hexagonal IrOsRe6 (P-6m2, hexagonal) (wavelength: 633, thickness: 10) was studied in r2SCAN, from the optical spectrum, where its plasma frequency of the conduction electrons equals 6.19 eV.

Within r2SCAN, from the optical spectrum, trigonal TaTi3Mg8CO7N4 (P3m1, trigonal) is found to have a plasma frequency of the conduction electrons of 3.00 eV.

Within r2SCAN, from the optical spectrum, monoclinic Al4Ag6SrGe2O12 (Cm, monoclinic) is found to have a plasma frequency of the conduction electrons of 3.66 eV.

rhombohedral BiTe (R-3m, rhombohedral) was studied in r2SCAN+rVV10, from the optical spectrum, where its plasma frequency of the conduction electrons equals 10.47 eV.

Within r2SCAN, from the optical spectrum, tetragonal Sn2AuLi2 (I41/amd, tetragonal) is found to have a plasma frequency of the conduction electrons of 5.91 eV.

hexagonal NbTl2S2 (P63/mmc, hexagonal) was studied in r2SCAN, from the optical spectrum, where its plasma frequency of the conduction electrons equals 5.01 eV.

tetragonal MgTm5CaS8 (P42/mmc, tetragonal) was studied in r2SCAN, from the optical spectrum, where its plasma frequency of the conduction electrons equals 3.69 eV.

rhombohedral PtTe (R-3m, rhombohedral) was studied in r2SCAN, from the optical spectrum, where its plasma frequency of the conduction electrons equals 6.20 eV.

rhombohedral InHgAu (R-3m, rhombohedral) was studied in r2SCAN, from the optical spectrum, where its plasma frequency of the conduction electrons equals 7.38 eV.

Within r2SCAN, from the optical spectrum, tetragonal PbLa2Se (P4/mmm, tetragonal) (wavelength: 633, thickness: 10) is found to have a plasma frequency of the conduction electrons of 2.20 eV.

hexagonal IrRh2 (P63/mmc, hexagonal) was studied in r2SCAN, from the optical spectrum, where its plasma frequency of the conduction electrons equals 7.83 eV.

Mg2PdAgSnSb (Pmm2) was studied in r2SCAN+rVV10, from the optical spectrum, where its plasma frequency of the conduction electrons equals 5.57 eV.